Simulation summary

Calculations on rhombohedral Pb₄MgSe₃Te₂ (space group R3̄m) with r2SCAN+rVV10 yield a mean electron effective mass of 0.22 m_e.

With r2SCAN+D3(BJ), we obtain for orthorhombic CS₂ (space group Cmce) (pressurized to 1.5 GPa) (remark: doubtful) a mean electron effective mass of 0.77 m_e.

With DFT (LDA), we obtain for monoclinic MoSeTe (space group Cm) (-0.5% (100) biaxial strain) (remark: doubtful) a mean electron effective mass of 0.52 m_e.

With PBEsol+D3, we obtain for triclinic C₃H₃N₇S₃ (space group P1̄) (pressurized to 4.5 GPa) (remark: doubtful) a mean electron effective mass of 0.88 m_e.

With DFT-PBEsol, we obtain for monoclinic SnGe₃O₈ (space group C2/m) (+2% [100] uniaxial strain, lateral dimensions fixed) a mean electron effective mass of 0.20 m_e.

Calculations on monoclinic C₁₂H₁₂O₄ (space group C2/m) (pressurized to 4.5 GPa) with DFT-r2SCAN (remark: doubtful) yield a mean electron effective mass of 5.01 m_e.

With DFT-PBEsol, we obtain for RbSbTe2 (space group R3m) a mean electron effective mass of 0.13 m_e.

Calculations on tetragonal Lu₂Ge₂O₇ with r2SCAN+D3(BJ)-ATM yield a mean electron effective mass of 0.41 m_e.

Calculations on Mg2V2O7 (space group P-1) (+1% uniaxial strain along [010]) with DFT-HSE06 (remark: doubtful) yield a mean electron effective mass of 4.09 m_e.

With vdW-DF-C09, we obtain for tetragonal Na₂ZnSiTe₄ (space group I4̄) (remark: doubtful: it relaxed to a cell whose proportions differ from the given one's by over 8%) a mean electron effective mass of 1.07 m_e.

Calculations on Sn3S5Se (space group R3) with r2SCAN+rVV10 yield a mean electron effective mass of 0.41 m_e.

With rVV10, we obtain for triclinic C₈H₈ClNO₆ (space group P1̄) (pressurized to 6 GPa) a mean electron effective mass of 2.03 m_e.

With DFT-r2SCAN, we obtain for cubic Sr₂ZrSnO₆ (space group Fm3̄m) a mean electron effective mass of 0.38 m_e.

With DFT-HSE06, we obtain for rhombohedral LaYO₃ (space group R3̄) (+1.5% (112̄0) biaxial strain) a mean electron effective mass of 0.52 m_e.

Calculations on tetragonal Li₂MgCdSb₂ (space group P4̄m2) with DFT-PBEsol yield a mean electron effective mass of 0.11 m_e.

Calculations on tetragonal BeGa₂Te₄ (space group I4̄) (+1% (001) biaxial strain) with PBEsol+D3(BJ) yield a mean electron effective mass of 0.48 m_e.

With DFT-HSE06, we obtain for MoWN4 (space group P-6m2) (+2% biaxial strain in the (11-20) plane) a mean electron effective mass of 0.59 m_e.

With rVV10, we obtain for C4H6N2Se3 (space group P21/c) (on the lattice of C4H6N2S3) a mean electron effective mass of 1.93 m_e.

With DFT-r2SCAN, we obtain for Mg2AgGaTe3Se (space group Cc) a mean electron effective mass of 0.16 m_e.

With r2SCAN+D3(BJ), we obtain for triclinic C₅H₄N₂O₃Se₂ (space group P1̄) (in the C₅H₄N₂O₃S₂ lattice) a mean electron effective mass of 2.32 m_e.

Calculations on SrMgBi4O8 (space group Cm) with DFT-r2SCAN yield a mean electron effective mass of 0.63 m_e.

With DFT-HSE06, we obtain for Ca3MoO6 (space group C2/m) a mean electron effective mass of 1.16 m_e.

Calculations on trigonal Ba₂SrZr₂TiO₉ (space group P3̄m1) (in the Ba₂SrZr₂PbO₉ lattice) with SCAN yield a mean electron effective mass of 0.74 m_e.

Calculations on trigonal HfGeSi₂O₈ (space group P3) (-0.8% (0001) biaxial strain) with DFT-r2SCAN yield a mean electron effective mass of 0.61 m_e.

With DFT-HSE06, we obtain for tetragonal AuAlSe₂ (space group I4̄2d) a mean electron effective mass of 0.11 m_e.

Calculations on Ba4CdO5 (space group I4/m) (on the lattice of Ba4SrO5) with DFT-HSE06 yield a mean electron effective mass of 0.39 m_e.

With rVV10, we obtain for orthorhombic CH₄N₂Se (space group Pmc2₁) (shear strain of +1.8% between the [100] and [001] directions) a mean electron effective mass of 2.20 m_e.

Calculations on C6H10O6 (space group C2) (at 6 GPa) with optB86b-vdW (remark: doubtful) yield a mean electron effective mass of 5.73 m_e.

Calculations on Mg2CdHgTe4 (space group I-4) (+3% biaxial strain in the (001) plane) with TASK yield a mean electron effective mass of 0.25 m_e.

With r2SCAN+D3(BJ), we obtain for TeI4 (space group I41/amd) (+1.2% biaxial strain in the (001) plane) a mean electron effective mass of 1.17 m_e.

With r2SCAN+D3(BJ), we obtain for hexagonal GeHBr₃ (space group P6₃) a mean electron effective mass of 0.88 m_e.

Calculations on InMnI3 (space group C2/m) with r2SCAN+rVV10 (remark: doubtful) yield a mean electron effective mass of 2.39 m_e.